First-principles data

According to r2SCAN, HfZrCoNi3Si4 [P2, monoclinic] has a mean distance from Hf to its 16 nearest neighbours of 2.964 Å and a mean distance from Zr to its 16 nearest neighbours of 2.965 Å.